Computed values

crystal, functional, remark, "adatom binding energy at the foot of the step, relative to the free atom (negative if bound) [eV]"
single Mn adatom at a close-packed step of Cu(100), r2SCAN+rVV10, this method missed its lab check on metal adatoms, -3.342
single Ir adatom at a B-type step on Ir(111) with Mg in every other edge site, DFT-PBEsol, "the same calculation in r2SCAN+rVV10 missed its lab check on metal adatoms; the adatom is metastable, as it's lower once it enters or rearranges the surface; the added element's arrangement is assumed", -7.256
single Rh adatom at a B-type step on Rh(111) with Al in every other edge site, RPBE, "the same calculation in r2SCAN+rVV10 missed its lab check on metal adatoms; the adatom is metastable, as it's lower once it enters or rearranges the surface; the added element's arrangement is assumed", -4.465
"a single Mo adatom at a close-packed step, with Sb in every second site of its edge, of Mo(110)", DFT-PBEsol, "the same calculation in r2SCAN+rVV10 missed its lab check on metal adatoms; the adatom is metastable, as it's lower once it enters or rearranges the surface; the added element's arrangement is assumed", -6.202